DFT results

We ran PBE on a sheet of MnBiSbS4 and found that its maximum local spin moment is 4.288 μB.

We ran GW (G₀W₀@PBE) on InAlN2 (P3m1) (-1% uniaxial strain parallel to [0001]) and found that its calculated band gap is 2.00 eV. In experiments on Al0.5In0.5N (alloy, wurtzite, P63mc), the optical gap is 2.56 eV (film, sputtered on sapphire, degenerate n-type 10^20-10^21 cm-3, Burstein-Moss shifted).

We ran HSE06@PBE on a nanosheet of SnSb2Te4 (+0.75% in-plane biaxial strain) and found that its calculated Eg^dir is 1.005 eV.

When Fe2Co4GePb (P4/mmm) is calculated with PET-OMat-S (machine-learned potential), the lowest optical phonon frequency at Γ (imaginary shown as negative) is 84.45 cm^-1.

When BeGa2O4 (P21/m) (ε_biax = +3.6% in the (001) plane) is calculated with r²SCAN, the volume per atom is 11.6 Å³/atom.

When HgCoAlO4 (Imma) is calculated with PBE+U, the net magnetic moment μ is 0.00 Bohr magnetons per atom.

We ran PBE on CsBiO2 (C2/c) (remark: without LO-TO splitting) and found that its highest phonon wavenumber at q = 0 (without LO–TO splitting) is 536 cm^-1.

When a nanosheet of antimony trisulfide (-0.75% in-plane biaxial strain) is calculated with MACE-MPA-0 (machine-learned potential), the elastic strain energy is 0.438 meV per atom and the avg. in-plane σ2D (tension > 0) is -0.219 N/m.